DFT results

At the ωB97M-V//r2SCAN+rVV10 level, the reaction O-H* + Co(iPr-amd)2 → O-Co(iPr-amd)* + HiPr-amd (first ligand exchange; iPr-amd = N,N'-diisopropylacetamidinato) on SiO2(101) surface (α-cristobalite) bearing 4.9 OH/nm² as single silanols (1.63 nm² supercell) (remark: r2SCAN+rVV10 missed its lab check on barriers; a spin crossing wasn't calculated; its electronic state is in doubt) shows an activation barrier from the adsorbed state of -0.06 eV.